crystal  symmetry  case  theory  remark  result
In₂MnZr₂Se₆(010) surface  C2/m, No. 12  11.3 Å thick  r²SCAN  -  largest spin moment on one atom 4.358 μB
Al2BPAs2  P3m1  (11-20) surface, 5.6 Å film  DFT-LDA  doubtful: it includes the strain energy of another functional's geometry  surface energy 0.5 J/m²
matlockite-type cerium oxychloride(100) surface  -  4.0 Å thick  HSE03  -  net moment 0.3 μB per atom
CsRbBr₂F₂(100) surface  I4mm, No. 107  8.3 Å thick  HSE  -  electron affinity 2.4 eV
stannite Ag₂CdSnSe₄  -  Bi_Se, 1/20 substitution  HISS  -  largest spin moment on one atom 0.334 μB
RbPdF₆(112̄0) surface  R3̄m, No. 166  7.7 Å thick  r²SCAN  -  mean distance to the nearest neighbour 2.002 Å; distance between the film's outermost nuclei 6.467 Å; shortest distance between two atoms 1.869 Å
manganese(II) fluorosulfate (MnS₂O₆F₂)  P3̄, No. 147  2D slab, N = 2 layers  r²SCAN+D3(BJ)  doubtful  mean electron mass 7.98 electron masses
CdZn₃S₂Se₂(010) surface  Cm, No. 8  5.9 Å thick  PET-OMat-S (machine-learned potential)  -  surface energy 0.4 J/m²